Calculated properties

| crystal | case | method | remark | log10(A / s⁻¹) for the reaction from the adsorbed state at 250 °C | lg(k/s⁻¹) for the reaction starting from the adsorbed state, 250 °C |
|---|---|---|---|---|---|
| bare copper(111) | reaction Ru(C6H6)(chd) → Ru(chd)* + C6H6* (Ru(C6H6)(chd) = (benzene)(1,3-cyclohexadiene)ruthenium), 0.88 nm² cell, gas at 10 Pa | transition-state theory on r2SCAN+rVV10 | this method missed its lab check on sticking probabilities; from a constrained structure, not a true saddle; with estimated vibrations | 12.6 | -3.5 |